Simulation summary

1. reaction NbF5(NH3)(g) + e⁻ → NbF4(NH3)⁺(g) + F⁻(g) + e⁻: CCSD(T)//ωB97X-D3(BJ) (remark: not checked against measurements) thermodynamic threshold (T = 0 K) 9.32 eV
2. 4H-silicon carbide in P63mc, complex of a substitutional P impurity at the Si site and a C monovacancy, on the quasi-cubic site of C and the quasi-cubic site of Si, net spin 1 μB at charge +2 and 0 μB at charge +1, in a metastable form at charge +1: HISS (remark: such barriers missed their lab check, and real ones can be far lower) Marcus barrier for electron capture in charge state +2 1.86 eV, Eb,p (classical, CC diagram, q = +1 before capture) 0.33 eV, non-radiative hole-capture barrier by Marcus theory, starting from charge state +1 0.32 eV
3. molybdenum phosphide in P-6m2, solute La atoms, rich limits set by the pure elements or spontaneous vacancies, ignoring other compounds: PBEsol on r²SCAN geometries (remark: the same calculation in r2SCAN missed its lab check; this route is in doubt) equilibrium activation energy for diffusion by the Mo vacancy mechanism, relative to its most stable site (Mo-rich limit) 6.06 eV, Q (V_Mo mechanism, equilibrium, P-rich, from the most stable site) 4.53 eV
4. the aqueous cleavage of the Si-N bond of SiF3-NHSiF3 (a cluster model of silicon nitride) by water (helped by H3PO4), 3 further explicit waters, etchant at 1 mol/L, associative path: ωB97M-V/C-PCM//B3LYP-D4 (remark: this method missed its lab check; ωB97M-V's Si-N barriers are far below those from measured etch rates) Gibbs free energy barrier at 25 °C (largest rise from the reactants or any preceding minimum) 46.3 kJ mol⁻¹, per-bond log10 TST rate (rate in s⁻¹) for 1 M etchant at T = 25 °C 4.7